Compound, System, Method, Remark, Quadrupole coupling C_Q of ⁷¹Ga [MHz], Field-gradient asymmetry η
low-density amorphous structure of InGaZnO4 at 4.75 grams per cubic centimetre, "Ga atom (bonded to 4 O; 3.37 Å from the defect) at an O vacancy holding two H (charge +2; as one H on metal and a hydroxyl; the missing O was bonded to 2 In, 1 Ga and 1 Zn; nearest metals Ga at 1.9 Å, In at 2.2 Å, In at 2.6 Å, Zn at 2.6 Å and Zn at 3.5 Å)", DFT (r2SCAN), such values missed their lab check; a learned potential made the glass, 14.3, 0.81